Calculated properties

MnFe<sub>8</sub>Ni<sub>3</sub> [Pmmm, #47], at p = 7.5 GPa by HSE03 -> average DOS within approximately ±0.4 eV of the Fermi level 0.310 states/eV per atom, spin polarisation near the Fermi level -21.12 %, maximum site-projected spin moment 3.856 μ_B